Formula	Space group	System	Theory	Result
tetragonal ZrCuGe2	P4/nmm	palladium incorporated on the copper sublattice, sublattice concentration 1/8	r²SCAN	density of states within about 0.4 eV of the Fermi level 0.397 states/eV per atom
orthorhombic cobalt arsenide sulfide (CoAsS)	Pmn2_1	-	HSE	density of states within about 0.4 eV of the Fermi level 0.009 states/eV per atom
orthorhombic Sc3CoCu2	Cmmm	neutral missing scandium atom (14-fold site), 24 atoms/cell	HSE	density of states within about 0.4 eV of the Fermi level 0.631 states/eV per atom; spin polarisation near the Fermi level -8.19 %; net spin moment of the cell 1.02 μB; largest spin moment on one atom 1.725 μB
cubic YPo	Fm-3m	-	r2SCAN-L	density of states within about 0.4 eV of the Fermi level 0.665 states/eV per atom
tetragonal La2RuIrP2O2	P-4m2	neutral ruthenium-on-iridium antisite, 32 atoms/cell	BEEF-vdW	density of states within about 0.4 eV of the Fermi level 0.156 states/eV per atom
Ir3CuZn4	I4/mmm	Li substituting for Zn, 12.5% Li	r²SCAN	density of states within about 0.4 eV of the Fermi level 0.464 states/eV per atom
cubic V6PtNi	Pm-3	neutral missing platinum atom, 32 atoms/cell	r²SCAN	density of states within about 0.4 eV of the Fermi level 1.204 states/eV per atom
tetragonal Fe8Zn	I4/mmm	-	HISS	density of states within about 0.4 eV of the Fermi level 0.309 states/eV per atom; spin polarisation near the Fermi level -41.19 %; largest spin moment on one atom 2.992 μB
monoclinic Pt5Al	C2/m	copper incorporated on the platinum sublattice (site 2 of 3), sublattice concentration 1/30	BEEF-vdW	density of states within about 0.4 eV of the Fermi level 0.760 states/eV per atom
rhombohedral Cr4SnSe8	R-3m	-	GGA-PBEsol	density of states within about 0.4 eV of the Fermi level 0.504 states/eV per atom; spin polarisation near the Fermi level 81.24 %; largest spin moment on one atom 2.795 μB
tetragonal IrCoSi	P4/nmm	ruthenium incorporated on the iridium sublattice, sublattice concentration 1/8	GGA-PBEsol	density of states within about 0.4 eV of the Fermi level 1.131 states/eV per atom
tetragonal Sc2AuAg3	P4mm	tungsten incorporated on the scandium sublattice (next to 9 Ag and 1 Au), sublattice concentration 1/8	HISS	density of states within about 0.4 eV of the Fermi level 0.261 states/eV per atom
orthorhombic Pd3Cu3Sn2	Pmm2	neutral copper-on-palladium antisite (site 2 of 2), 32 atoms/cell	HSE	density of states within about 0.4 eV of the Fermi level 0.274 states/eV per atom
tetragonal ZrTiNbSb	I4/mmm	-	r²SCAN	density of states within about 0.4 eV of the Fermi level 0.710 states/eV per atom; shear modulus (Hill average) 63.85 GPa; Young's modulus (Hill average) 164.1 GPa; energy of mixing from Ti2NbSb and Zr2NbSb in the P4/mmm structure 35.67 meV/atom; Poisson's ratio (Hill average) 0.285; longitudinal speed of sound in a polycrystal 5.334 km/s
Sc4CN	P2/m	neutral N vacancy, 24-atom cell	GGA-PBEsol	density of states within about 0.4 eV of the Fermi level 0.926 states/eV per atom
rhombohedral nickel monoselenide (NiSe)	R-3m	copper incorporated on the nickel sublattice, sublattice concentration 1/14	LDA	density of states within about 0.4 eV of the Fermi level 0.775 states/eV per atom